Computed values

Q: What does rev-vdW-DF2//r2SCAN+rVV10 give for the ligand transfer F* + HCl → Cl* + HF, which hands Cl to a top Al atom (originally bonded to 6 F) on α-AlF3(01-12) at its sixfold site (1.92 nm² cell) (remark: not checked against measurements)?
A: The adsorption energy before reaction (negative if bound) is -0.94 eV, the reaction energy (from the separated reactants to the separated products) is 0.35 eV, the reaction energy (from the separated reactants to the adsorbed products, before desorption) is -0.94 eV and the desorption energy of the gaseous product is 1.29 eV.

Q: What does r2SCAN meta-GGA give for an O atom (bonded to 3 In and 1 Ga; 3.37 Å from the defect) at interstitial H (charge -1; as H on metal; nearest metals In at 1.8 Å, In at 2.0 Å, Ga at 2.8 Å, In at 3.0 Å and Ga at 3.7 Å) in a-InGaO (In:Ga = 3:1) (remark: not checked against measurements; a learned potential made the glass; usually not the lowest form at this charge; without the cell's charged background, about 0.2 eV higher per unit of positive charge; with the core hole its sign may differ)?
A: The initial-state O 1s binding-energy shift (relative to its element's mean in the defect-free film) is 0.12 eV and the initial-state O 1s binding-energy shift (relative to the same atom without the defect) is -0.10 eV.

Task: estimate the optB88-vdW//rev-vdW-DF2 result for the reaction Al(Me-amd)(CH3)2* → Al(CH3)2* + Me-amd* on Rh(111) (Me-amd: N,N'-dimethylacetamidinate) (remark: this method puts whole depositions too far uphill).
Answer: reaction energy (each species adsorbed separately) 0.12 eV

Task: estimate the r2SCAN+rVV10 result for the etch step *InF + HCl(g) → *InF-Cl + H (on 1 O) (HCl splitting its H-Cl bond) on fluorinated (111) surface of bixbyite In2O3 bearing 3.4 bridging fluorine atoms per square nanometer (at a site with one In that starts bonded to O at 2.15, O at 2.16, O at 2.20, O at 2.25, O at 2.27 and F at 2.28 Å, 1.78 nm² cell) (remark: other bonds change too; the product isn't quite the equation's).
Answer: zero-point correction to the reaction energy (from the separated reactants to the product) 0.15 eV

Q: What does LAK on r2SCAN geometries give for an O atom (bonded to 1 In, 2 Ga and 1 Zn; 2.46 Å from the defect) at interstitial H (charge -1; as H on metal; nearest metals Ga at 1.6 Å, Zn at 2.0 Å, Ga at 2.6 Å, Zn at 3.1 Å and In at 3.2 Å) in low-density amorphous InGaZnO4 (5.53 g/cm³) (remark: such values missed their lab check; a learned potential made the glass; usually not the lowest form at this charge)?
A: The quadrupole coupling C_Q of ¹⁷O is -1.73 MHz.

Q: What does binary-encounter-Bethe (BEB) theory on Hartree-Fock orbitals with an ωB97M-V threshold give for gaseous SiCl(OMe)2 (name: chlorodimethoxosilicon) (remark: not checked against measurements)?
A: The peak total electron-impact ionization cross section is 13.9 Å² and the electron energy at the peak of the ionization cross section is 80 eV.

Task: estimate the scalar-relativistic CCSD(T) result for an isolated pair of neutral Si and Cu atoms (lowest electronic state found, head-on collision, by centre-of-mass energy) (remark: not checked against measurements).
Answer: distance of closest approach (at 1000 eV) 0.4614 Å and distance of closest approach (at 3000 eV) 0.3077 Å

Task: estimate the PBE0-D3(BJ) on r2SCAN+rVV10 geometries result for the reaction Al-O + NH3 → Al-NH2 + H-O of one molecule with one Al-O bond in glassy Zr2Al2O7 (minimum from a search over such bonds) (remark: the same calculation in r2SCAN+rVV10 missed its lab check on reaction energies; a learned potential made the glass; the search is unsure in glasses with a metal; the attacked bond doesn't fully break).
Answer: reaction energy (from the free gas and the empty glass, negative if favourable) -0.14 eV

Task: estimate the HSE06 hybrid DFT result for Er on Al's site in CuAu-ordered GaAlAs2 (space group P-4m2) (an ordered alloy, with the pure elements as reservoirs) (remark: the guest's 4f shell is frozen; not checked against measurements).
Answer: formation energy with Fermi level in mid gap -0.05 eV, most stable charge with Fermi level in mid gap 0.00 e and formation energy with Fermi level at valence band top (charge 0) -0.05 eV

Q: What does RPBE//rev-vdW-DF2 give for the reaction SiClF2* → SiClF* + F* on Co/Si-terminated CoSi(100) (remark: no saddle was found on the path; the top lies below the separated reactants or products)?
A: The energy of the proposed path's top above the adsorbed reactant is 0.41 eV.

Q: What does scalar-relativistic r2SCAN give for an isolated system of one neutral silicon atom and one neutral titanium atom (lowest state found, a positive value means Ti is the positive end of the dipole)?
A: The dipole moment (0.45 Å apart) is 5.36 D, the dipole moment (0.5 Å apart) is 5.34 D, the dipole moment (0.6 Å apart) is 4.50 D, the dipole moment (0.7 Å apart) is 2.08 D, the dipole moment (0.8 Å apart) is 2.09 D and the dipole moment (0.9 Å apart) is 3.07 D.

Task: estimate the rev-vdW-DF2 on r2SCAN+rVV10 geometries result for the reaction Na-O + H2O → Na-OH + H-O of one molecule with one Na-O bond in glassy Na2Si2O5 (a single bond of length 2.48 Å selected for low TS energy, target Na bound to 4 O, departing O bound to 1 Si plus 3 Na at 96°, 120° and 121° from the bond) (remark: not checked against measurements; a learned potential made the glass; other bonds change too; the search is unsure in glasses with a metal; includes a lasting rearrangement of the glass).
Answer: energy of the molecule beside the bond before it reacts (relative to the free gas and the empty glass) -1.10 eV

Q: What does HSE06 on r2SCAN geometries give for a Ga atom (bonded to 4 O; 3.47 Å from the defect) at an O vacancy (charge 0; the missing O was bonded to 3 Ga; nearest metals Ga at 1.4 Å, Ga at 1.7 Å, Ga at 2.1 Å, Ga at 3.5 Å and Ga at 3.5 Å) in non-crystalline In–Ga–Zn oxide with [In]:[Ga]:[Zn] = 1:3:2 (remark: such values missed their lab check; a learned potential made the glass)?
A: The quadrupole coupling C_Q of ⁷¹Ga is -7.8 MHz.

Task: estimate the r2SCAN meta-GGA result for a Zn atom (bonded to 4 O; 3.23 Å from the defect) at an O vacancy holding one H (charge -1; as H on metal; the missing O was bonded to 1 Ga and 2 Zn; nearest metals Ga at 1.9 Å, Zn at 2.0 Å, Zn at 2.5 Å, Zn at 3.5 Å and Zn at 3.6 Å) in non-crystalline In–Ga–Zn oxide with [In]:[Ga]:[Zn] = 1:1:4 (remark: such values missed their lab check; a learned potential made the glass; metals trap two of the electrons, and in HSE06 such forms are almost never as stable as charge +1; includes a lasting rearrangement of the glass).
Answer: quadrupole coupling C_Q of ⁶⁷Zn 13.7 MHz and field-gradient asymmetry η 0.83

Q: What does rev-vdW-DF2//r2SCAN+rVV10 give for H2O adsorbed on CH3-terminated Si(111), with one CH3 on each top Si atom (non-dissociative adsorption, θ = 0.87 nm⁻²) (remark: not checked against measurements)?
A: The adsorption energy (negative if bound) is -0.11 eV.

Task: estimate the r2SCAN+rVV10 result for the band of the Si-O stretch of OH bonded to Si (mixed with the motion of the slab's own bonds; the lower in wavenumber of 2 such; one mode per cell) at the reacting site before the step O-H* + SiCl4 → O-SiCl3* + HCl on amorphous SiO2 slab bearing 4.1 OH per square nanometer of surface (cell area 1.5 nm²) (remark: one small patch, and a learned potential made the glass).
Answer: mean length of the stretching bonds 1.633 Å and Cartesian force constant between the bond's two atoms (along the bond) 25.9 eV/Å²

Q: What does r2SCAN+rVV10 give for Y/1H-MoTe2 free-standing monolayer with one Te2 double vacancy, both Te atoms of a column removed (one Y atom) (at the transition state for crossing the sheet)?
A: The distance from the sheet's mid-plane is 1.81 Å, the Bader charge of Y is 1.59 e, the Hirshfeld moment of Y is 0.23 μB, the net spin moment is 1 μB, the shortest Y-Mo distance is 2.91 Å and the shortest Y-Te distance is 3.07 Å.

Task: estimate the transition-state theory on optB88-vdW//r2SCAN+rVV10 result for pentakis(dimethylamido)tantalum adsorbed on a full inhibitor layer of acetic acid (bound by AcOH → C2H3O2* + ½ H2; 6.7 per nm²), less one molecule per cell, on clean Cu(111) surface (1.48 nm² supercell) (remark: not checked against measurements; with estimated vibrations).
Answer: Arrhenius activation energy of molecular desorption (250 °C) 0.93 eV, log10 of the rate constant of molecular desorption in s⁻¹ (150 °C) 8.5, log10 of the rate constant of molecular desorption in s⁻¹ (250 °C) 10.7 and log10 of the rate constant of molecular desorption in s⁻¹ (350 °C) 12.1

Q: What does r2SCAN+rVV10 give for an unsupported 8-cation-layer ZrO2 (100) slab cleaved from the tetragonal P42/nmc phase (indexed to lattice parameters 3.6, 3.6 and 5.2 Å, peroxo groups on both faces, from 3 added O per 37 Å² cell on each) (remark: not checked against measurements; only metastable; rough)?
A: The energy of a triplet state above the singlet is 3.4 eV.

Task: estimate the ωB97X-D3(BJ) result for gaseous CoF(NH2)⁻ (triplet, anion of: amidofluorocobalt).
Answer: zero-point energy 0.682 eV, lowest harmonic wavenumber 147 cm-1 and highest harmonic wavenumber 3566 cm-1

Q: What does TASK give for near-interfacial O_i defect in an a-HfO2/a-InGaZnO4 stack (0.5 Å into the amorphous HfO2 from interface 1, bonded to 1 O + 1 Zn at charge +2, bonded to 1 Hf + 1 In + 1 Zn at charge -2) (remark: one site in one model; includes a wider rearrangement of the stack; the defect moves or rebonds away from this site; not converged with the cell's size; its depth differs with its charge; the same calculation in HSE06 missed its lab check)?
A: The transition level above valence band of amorphous InGaZnO4 (0/-2) is 1.24 eV.

Task: estimate the r2SCAN+rVV10//rev-vdW-DF2 result for CH3N* → CH3* + N* on Ru(0001) (remark: not checked against measurements).
Answer: reaction energy (each species adsorbed separately) -0.40 eV

Task: estimate the HSE06 hybrid DFT result for Mn_Zn in ZnO (charge +2, spin 3/2, about Cs symmetry, nucleus: O with 1 Mn at 1.77 Å and 3 Zn at 2.13 to 2.15 Å, 1.77 Å from the atom with the most spin).
Answer: principal ¹⁷O hyperfine value (smallest in size) -7.56 MHz, principal ¹⁷O hyperfine value (middle in size) -12.2 MHz, principal ¹⁷O hyperfine value (largest in size) 12.9 MHz and core-polarization part of the isotropic ¹⁷O hyperfine coupling -0.94 MHz

Q: What does r2SCAN+rVV10 give for an antipolar Pbca Hf0.5Zr0.5O2 (100) slab in vacuum (6 cation layers) (indexing basis (a, b, c) = (10.0, 5.2, 5.1) Å, interleaved Hf and Zr planes, ε_∥ = -1.5% (biaxial), both faces bare) (remark: this method missed its lab check)?
A: The change from the bulk in the spacing between cation layers 1 and 2 (counted from the face with the higher vacuum level) is 11.1 %, the change from the bulk in the spacing between cation layers 2 and 3 (counted from the face with the higher vacuum level) is -0.2 %, the change from the bulk in the spacing between cation layers 3 and 4 (counted from the face with the higher vacuum level) is 0.1 %, the change from the bulk in the spacing between cation layers 4 and 5 (counted from the face with the higher vacuum level) is 0.1 % and the change from the bulk in the spacing between cation layers 5 and 6 (counted from the face with the higher vacuum level) is -1.8 %.

Q: What does LC-ωPBE-D3(BJ)/SMD//B3LYP-D4 give for Si–O bond cleavage in Si(OH)F2-OSiH3 (a cluster model of SiO2) by F⁻ in aqueous solution (plus 6 explicit H2O, etchant conc. 1 M, proceeding associatively) (remark: this method missed its lab check)?
A: The Gibbs energy of the reactant complex relative to the separated reactants (25 °C) is 7.6 kJ/mol, the Gibbs energy of the first intermediate relative to the separated reactants (adduct, 25 °C) is -12.2 kJ/mol, the Gibbs energy of the second transition state relative to the separated reactants (Si-O forms, 25 °C) is 14.0 kJ/mol, the Gibbs energy of the second intermediate relative to the separated reactants (adduct, 25 °C) is 2.2 kJ/mol, the Gibbs energy of the third intermediate relative to the separated reactants (adduct, 25 °C) is 33.3 kJ/mol and the Gibbs energy of the fourth intermediate relative to the separated reactants (adduct, 25 °C) is 18.4 kJ/mol.

Task: estimate the r2SCAN+rVV10//rev-vdW-DF2 result for cyclo[CH2CH2CHCHCH] adsorbed on Pt(111) (remark: the same calculation in rev-vdW-DF2 missed its lab check).
Answer: formation energy (against CH4(g) and H2(g)) 3.71 eV

Task: estimate the r2SCAN + Boltzmann transport with a constant mean free path result for La6Ge3I5 (space group C2/m) (relaxed using the r2SCAN functional, b the shortest axis and a the longest) (remark: not checked against measurements; without dispersion, so weakly bound layers or chains may lie too far apart).
Answer: transverse orbital magnetoresistance Δρ/ρ (averaged over three axes, with field times mean free path at 100 T nm) 2.9 %, transverse orbital magnetoresistance Δρ/ρ (averaged over three axes, with field times mean free path at 1000 T nm) 75 %, longitudinal orbital magnetoresistance Δρ/ρ (averaged over three axes, with field times mean free path at 100 T nm) 0.99 % and longitudinal orbital magnetoresistance Δρ/ρ (averaged over three axes, with field times mean free path at 1000 T nm) 13 %

Q: What does DFT (PBEsol) give for wurtzite AlN with 25% Sc on the cation sublattice ((0001) film, ε_xx = ε_yy = +3%, single SQS cell (Al36Sc12N48)) (remark: not checked against measurements)?
A: The static permittivity perpendicular to c (at fixed strain) is 10.07 and the static permittivity along c (at fixed strain) is 15.72.

Q: What does DFT (PBEsol) give for perovskite CaTiO3 with 7 Sn for Ti in 8 formula units (one quasi-random cell, stress-free, space group P-1, pseudocubic axes a ≤ b ≤ c, single domain at 0 K and fixed strain) (remark: the same calculation in r2SCAN+rVV10 missed its lab check; r2SCAN+rVV10 overestimates undoped CaTiO3's permittivity)?
A: The mean static permittivity is 22.9, the static permittivity along a is 29.6, the static permittivity along b is 19.5 and the static permittivity along c is 19.6.

Q: What does DLPNO-CCSD(T)/CBS//B3LYP-D4 plus ωB97M-V/SMD solvation give for the aqueous cleavage of the Si-H bond of Si(OSiH3)3-H (a cluster model of silicon's native oxide) by F⁻ (plus 3 explicit H2O, etchant conc. 1 M, proceeding associatively) (remark: this method missed its lab check; in ωB97M-V/SMD it lies below a neighboring minimum, so is no barrier from that side)?
A: The Gibbs energy of the first transition state relative to the separated reactants (Si-F forms, 25 °C) is 45.2 kJ/mol.

Q: What does r2SCAN-D4/SMD//B3LYP-D4 give for HF2⁻-induced Si–O scission of Si(NHSiH3)(OSiH3)(OH)-OSiH3 (SiON cluster model) in water (plus 3 explicit H2O, etchant conc. 1 M, proceeding associatively) (remark: this method missed its lab check; in ωB97M-V/SMD it lies below a neighboring minimum, so is no barrier from that side; the vibrations don't confirm a saddle)?
A: The Gibbs energy of the second transition state relative to the separated reactants (H transfer, 25 °C) is 21.6 kJ/mol.

Q: What does ωB97X-D3(BJ) give for gaseous As(tBu)⁺ (doublet, rearranged, cation of: (tert-butyl)arsenic)?
A: The shortest As-C distance is 1.926 Å.